DFT results

GGA-PBEsol run on Ba₂Pt₅Ga₄ (Fmmm, no. 69), point defect Al_{Ga}, 1 in every 12 substituted finished: density of states within about 0.4 eV of the Fermi energy = 0.376 states/eV per atom
HISS run on Ti2Ta2AlC3 (P3m1), N substituting for C (site 2 of 6), 4.17% N finished: density of states within about 0.4 eV of the Fermi energy = 0.213 states/eV per atom
DFT-LDA run on K₂MgCoH₆ (P-3, no. 147), point defect V_{H}×, 30-atom supercell finished: density of states within about 0.4 eV of the Fermi energy = 0.203 states/eV per atom
r²SCAN run on VFe₄Au (F-43m, no. 216), point defect Ta_{V}, 1 in every 4 substituted (remark: doubtful) finished: density of states within about 0.4 eV of the Fermi energy = 0.603 states/eV per atom, spin polarization near the Fermi level = -41.32 %, total spin magnetic moment of the cell = 31.23 μB, largest single-site spin moment (m_max) = 2.652 μB
rMS-RPBEl run on TbRu4P12 (Im-3), neutral P vacancy, 34-atom cell finished: density of states within about 0.4 eV of the Fermi energy = 0.350 states/eV per atom, spin polarization near the Fermi level = -43.87 %, total spin magnetic moment of the cell = 12.01 μB, largest single-site spin moment (m_max) = 5.703 μB
OFR2 run on In₂SnGeTe₄ (P2/m, no. 10), point defect Ge_{In}× (site 2 of 2), 32-atom supercell finished: density of states within about 0.4 eV of the Fermi energy = 0.382 states/eV per atom
GGA-PBEsol run on Sn₅Ge₈C (Cm, no. 8), point defect Si_{Sn} (site 5 of 5), 1 in every 15 substituted finished: density of states within about 0.4 eV of the Fermi energy = 0.112 states/eV per atom
r²SCAN run on PdCr₂Te₄ (I4₁/amd, no. 141), point defect Pd_{Te}×, 28-atom supercell finished: density of states within about 0.4 eV of the Fermi energy = 0.561 states/eV per atom, spin polarization near the Fermi level = 1.15 %, total spin magnetic moment of the cell = 23.36 μB, largest single-site spin moment (m_max) = 3.284 μB
r2SCAN+SOC run on RhPdGa (I4mm) finished: density of states within about 0.4 eV of the Fermi energy = 0.611 states/eV per atom
BEEF-vdW run on Ti₂Co₂Ni₂GaAl (P-4m2, no. 115), point defect Co_{Ga}×, 32-atom supercell finished: density of states within about 0.4 eV of the Fermi energy = 0.892 states/eV per atom, spin polarization near the Fermi level = -13.32 %, total spin magnetic moment of the cell = 7.762 μB, largest single-site spin moment (m_max) = 1.486 μB
HSE run on AgCu7 (P2/m) finished: density of states within about 0.4 eV of the Fermi energy = 0.220 states/eV per atom
r2SCAN+rVV10 run on PdAgTl₂Cl₆ (Fm-3m, no. 225), point defect Sn_{Tl}, 1 in every 8 substituted finished: density of states within about 0.4 eV of the Fermi energy = 0.254 states/eV per atom
r²SCAN run on TaCu₃Zn₂ (P4/mmm, no. 123), point defect V_{Zn}×, 24-atom supercell finished: density of states within about 0.4 eV of the Fermi energy = 0.457 states/eV per atom
vdW-DF-cx run on IrSn4 (C2/m), neutral Sn vacancy, 30-atom cell finished: density of states within about 0.4 eV of the Fermi energy = 0.429 states/eV per atom
r2SCAN+SOC run on beta-diniobium carbide, point defect La_{Nb}, 1 in every 18 substituted finished: density of states within about 0.4 eV of the Fermi energy = 0.535 states/eV per atom
vdW-DF3-opt1 run on AuBiOS (Cmme, no. 67) finished: density of states within about 0.4 eV of the Fermi energy = 0.048 states/eV per atom
HSE run on HfTi2Mo9 (Immm) finished: density of states within about 0.4 eV of the Fermi energy = 0.511 states/eV per atom, alloy formation enthalpy from the Immm parent compounds TiMo₃ and HfMo₃ = 5.755 meV per atom
r²SCAN run on Au12Ag3Al (P4/mmm) finished: density of states within about 0.4 eV of the Fermi energy = 0.286 states/eV per atom
GGA-PBEsol run on SrCu2O3 (Cmmm) finished: density of states within about 0.4 eV of the Fermi energy = 0.301 states/eV per atom
rVV10 run on NbWMo₂Te₈ (P-6m2, no. 187), point defect Sb_{Te} (site 4 of 4), 1 in every 32 substituted (remark: doubtful: the cells may differ in a second way, such as a distortion that only some of them made, so their differences needn't come from the stated change) finished: density of states within about 0.4 eV of the Fermi energy = 0.433 states/eV per atom
HSEsol run on CoNiSi (Pnma, no. 62) finished: density of states within about 0.4 eV of the Fermi energy = 0.530 states/eV per atom
rev-vdW-DF2 run on TiNbWAl₅ (P4/mmm, no. 123) finished: density of states within about 0.4 eV of the Fermi energy = 0.571 states/eV per atom
GGA-PBEsol run on Ti₂CoNi₂Si₄ (P-3m1, no. 164), point defect V_{Ni}×, 36-atom supercell finished: density of states within about 0.4 eV of the Fermi energy = 0.490 states/eV per atom
GGA-PBEsol run on Nb₄Co₃Ni₃Al₂ (Pm, no. 6) finished: density of states within about 0.4 eV of the Fermi energy = 1.177 states/eV per atom, polycrystalline shear modulus in the Voigt-Reuss-Hill approximation = 101.3 GPa, isotropic Young's modulus in the Voigt–Reuss–Hill (VRH) scheme = 262.8 GPa, highest Γ-point phonon frequency of the simulation cell = 445.4 cm-1, Poisson's ratio (Voigt–Reuss–Hill average) = 0.297, polycrystalline longitudinal sound velocity = 6.499 km s⁻¹
mBEEF run on In3Te4 (R-3m) finished: density of states within about 0.4 eV of the Fermi energy = 0.229 states/eV per atom
r²SCAN run on IrNiSi (F-43m, no. 216), point defect Zn_{Si}, 1 in every 8 substituted finished: density of states within about 0.4 eV of the Fermi energy = 0.485 states/eV per atom
rMS-RPBEl run on Ba₂LaFe₃O₉ (P-3m1, no. 164) finished: density of states within about 0.4 eV of the Fermi energy = 0.278 states/eV per atom, spin polarization near the Fermi level = -25.94 %, largest single-site spin moment (m_max) = 3.370 μB
GGA-PBEsol run on Co₂Al₂Ge (P-3m1, no. 164) finished: density of states within about 0.4 eV of the Fermi energy = 0.610 states/eV per atom
OFR2 run on A15 Nb₃Rh finished: density of states within about 0.4 eV of the Fermi energy = 0.886 states/eV per atom
BEEF-vdW run on Ti₃Ta₃C₄Si₂ (P-3m1, no. 164), point defect Nᵢ×, 48-atom supercell finished: density of states within about 0.4 eV of the Fermi energy = 0.334 states/eV per atom
DFT-LDA run on Ta₅Au (Cmmm, no. 65) finished: density of states within about 0.4 eV of the Fermi energy = 0.919 states/eV per atom
optPBE-vdW run on Zr2PdNi3Al2 (P3m1), neutral Zr vacancy (next to 6 Al, 7 Ni and 1 Pd), 32-atom cell finished: density of states within about 0.4 eV of the Fermi energy = 0.660 states/eV per atom